Simulation summary

Al1 As1 In2 P2(11-20) surface (#156), 8.2 Å film
functional: RPBE
electron affinity: 3.75 eV

BiSb3Se2Te4 (Cm), sheet, 1 layer
functional: PBE+D3(BJ)
electron affinity: 4.29 eV

Mo1 Te4 W1 (#51), 2D form, 2 layers
functional: HSE06@PBE
electron affinity: 3.44 eV

Mo1 S4 W1 (#51), 2D form, 2 layers
functional: rev-vdW-DF2
electron affinity: 4.18 eV

theta-Al2O3(100) surface, 17.4 Å film
functional: r²SCAN+D3(BJ)-ATM
electron affinity: 1.86 eV
lab value: Al2O3 (amorphous): electron affinity 3 eV

Hg4ZnSe5 (R3m), (11-20) surface, 4.3 Å film
functional: GGA-PBE
electron affinity: 4.06 eV

Hf2 S6 Zr1, neutral S-site vacancy (next to 3 Hf) in a sheet, 27-atom cell
functional: HSEsol
electron affinity: 4.82 eV

PbF2 (Fm-3m), (111) surface, 6.8 Å film
functional: DFT-LDA
electron affinity: 2.41 eV

Ge2 Si1 Sn1(11-20) surface (#156), 4.1 Å film, hydrogen-capped
functional: GGA-PBEsol
electron affinity: 2.94 eV

As1 B1 (#187), 2D form, 2 layers
functional: GGA-PBE
remark: doubtful
electron affinity: 4.37 eV

2H-GaAs(11-20) surface, 6.1 Å film
functional: PBE0@PBE
electron affinity: 3.89 eV
lab value: GaAs (F-43m): electron affinity 4.07 eV (p-type)

S3 Sb2 (#166), 2D form, 2 layers
functional: PBE+D3(BJ)
electron affinity: 5.11 eV